Within HSE06 on r2SCAN geometries, an O atom (bonded to 2 In and 1 Ga; to 2 In and 2 Ga without the defect; 2.81 Å from the defect) at an O vacancy (charge +2; the missing O was bonded to 1 In, 1 Ga and 1 Zn; nearest metals In at 2.4 Å, Zn at 2.5 Å, Ga at 3.0 Å, Ga at 3.4 Å and Zn at 3.8 Å) in low-density amorphous InGaZnO₄ (4.75 g/cm³) (remark: such values missed their lab check; a learned potential made the glass; includes a lasting rearrangement of the glass) is found to have a ¹⁷O NMR quadrupolar coupling parameter C_Q of 4.48 MHz.